{"compound": "Ga4Se3Te3", "space_group": "Cm", "method": "HSE06 hybrid DFT", "lattice constant a [Å]": 13.35, "lattice constant b [Å]": 4.085, "lattice constant c [Å]": 11.86, "density [g/cm³]": 5.096, "mean distance to the nearest neighbour [Å]": 2.451, "β of the conventional cell [°]": 115.2}
{"compound": "Ti2Rh6B", "space_group": "Fm-3m", "method": "r2SCAN meta-GGA", "lattice constant a [Å]": 7.835, "lab value": "a = 7.819 Å (298 K)"}
{"compound": "Hf5Ru3", "space_group": "P4/mmm", "system": "ruthenium-site gold (site 1 of 2), 1/12 substitution", "method": "r2SCAN meta-GGA", "lattice constant a [Å]": 3.250, "lattice constant c [Å]": 13.76, "mean distance from the doped site to its 8 nearest neighbours [Å]": 2.865, "change in volume per atom [%]": 0.956}
{"compound": "FePSe", "space_group": "P21/c", "system": "phosphorus-site lead, 1/12 substitution", "method": "r2SCAN meta-GGA", "lattice constant a [Å]": 5.783, "lattice constant b [Å]": 5.749, "lattice constant c [Å]": 5.825, "mean distance from the doped site to its 4 nearest neighbours [Å]": 2.534, "change in volume per atom [%]": 2.953}